Crystal; Case; Functional; Remark; Solution energy (taking up rock-salt MgO and giving off rutile TiO2) [eV per Mg]; Absolute change in vacuum-level offset upon doping [eV]
free-standing rutile (P42/mnm) TiO2(110) slab with 6 cation layers; 2×1 supercell, non-passivated, 1 Mg_Ti and 1 V_O in each 38 Å² cell, dopants placed in the interior (middle) layers; r2SCAN on r2SCAN+rVV10 geometries; not checked against measurements; 1.501; 0.35